Calculated properties

Cu4S6SiSn (Cm, monoclinic) by HSE06 -> shortest distance from Sn to its first shell of neighbours 2.357 Å, longest distance from Sn to its first shell of neighbours 2.512 Å
MgSn5 (P-62m, hexagonal), +0.75% uniaxial strain parallel to [0001] by PBEsol (remark: doubtful: the k-mesh, or the interpolation on it, may be too coarse) -> shortest distance from Sn to its first shell of neighbours 3.211 Å
HfMoS8Sn2 (C2/m, monoclinic) by r2SCAN -> shortest distance from Sn to its first shell of neighbours 2.577 Å, longest distance from Sn to its first shell of neighbours 2.609 Å
wurtzite-kesterite AZTS by HSE06 -> shortest distance from Sn to its first shell of neighbours 2.401 Å, longest distance from Sn to its first shell of neighbours 2.412 Å